With r2SCAN, we obtain for Hg3Ga3SbAs2Te3 (Cm) a density ρ of 6.854 g/cm^3, a mean nearest-neighbour distance of 2.599 angstrom, a lattice parameter a of 7.465 angstrom, a b of 12.94 angstrom, a unit cell dimension c of 7.755 angstrom and a conventional unit-cell parameter β of 108.6 °.
Calculations on Sc2HfIr2 (P-3m1) with PET-MAD-S 1.6 (machine-learned potential) yield an atomic volume of 19.8 Å³/atom.
Calculations on NiAu5 (Cmmm) with r²SCAN-L yield a formation energy per atom of 0.07 eV atom⁻¹.
Calculations on K5InO4 (P2/m) with SevenNet-l3i5 (machine-learned potential) (remark: doubtful: it relaxed to a cell whose proportions differ from the given one's by over 8%) yield a formation energy per atom of -1.16 eV atom⁻¹.